CdMg₄S₅ [I4̄m2] by rSCAN -> electron effective mass m* 0.28 mₑ
W₄S₅Se₃ [Pm], biaxial ε∥ = +3%, (001) plane by SCAN -> electron effective mass m* 0.39 mₑ
MnKRbF₄ [I4mm], biaxial ε∥ = -1.5%, (100) plane by PBE -> electron effective mass m* 0.52 mₑ
BiCuSeCl₂ [Cmcm], lattice fixed to that of CuBiSCl₂ by r²SCAN+D3(BJ) -> electron effective mass m* 0.42 mₑ
Li2TaAsO6 [R3], +2.4% biaxial strain in the (0001) plane, other dimensions held by PBE -> electron effective mass m* 0.66 mₑ
WTiO₅ [Pm] by PBEsol -> electron effective mass m* 0.66 mₑ
GeSi₂N₄ [Pm], +1.5% [010]/[100] shear strain by GFN1-xTB (tight binding) -> electron effective mass m* 0.88 mₑ
AlCsSiO₄ [P1] by RPBE -> electron effective mass m* 0.45 mₑ
matlockite (PbFCl) [P4/nmm], at 6 GPa by r²SCAN+rVV10 -> electron effective mass m* 0.39 mₑ
SnSiO₄ [P2], ε_[010] = -1.5%, uniaxial by PBEsol -> electron effective mass m* 0.46 mₑ
SnHfO₄ [R3̄m] by LAK -> electron effective mass m* 0.38 mₑ
ScGe₂SbTe₅ [P3m1], ε_[112̄0] = -0.5%, uniaxial by rev-vdW-DF2 (remark: doubtful) -> electron effective mass m* 0.19 mₑ
elpasolite YNaCs₂Cl₆, P = 0.5 GPa by LDA -> electron effective mass m* 1.42 mₑ
ilmenite-type SnMgO₃ [R3̄], P = 2.5 GPa by TASK -> electron effective mass m* 0.39 mₑ
NbYO₄ [P4̄m2] by PBE (remark: doubtful) -> electron effective mass m* 0.65 mₑ
AgNO₂ [Imm2], ε_[100] = +2.4%, uniaxial by r²SCAN+D3(BJ) -> electron effective mass m* 1.70 mₑ
InScY₆N₈ [R3̄m] by LAK -> electron effective mass m* 0.38 mₑ
BiLiS₂ [Amm2] by PBEsol -> electron effective mass m* 0.50 mₑ
HfNiO₃ [R3̄] by PBE -> electron effective mass m* 2.42 mₑ
CaSrSi [Pnma], biaxial ε∥ = -1%, (001) plane by PBEsol (remark: doubtful: the gap is so narrow that the bands may be inverted) -> electron effective mass m* 0.15 mₑ
WMoTe4, sheet, -1.2% biaxial strain in its plane by revTPSS (remark: doubtful) -> electron effective mass m* 0.52 mₑ
wurtzite BN, (0001) in-plane biaxial strain of +1.5%, no out-of-plane cell relaxation by non-SCC DFTB (tight binding) -> electron effective mass m* 0.72 mₑ
MoW₂S₃Se₃, isolated sheet, +2% in-plane biaxial strain by PBEsol -> electron effective mass m* 0.38 mₑ
AlGaSc₂O₆ [R3] by PBE -> electron effective mass m* 0.75 mₑ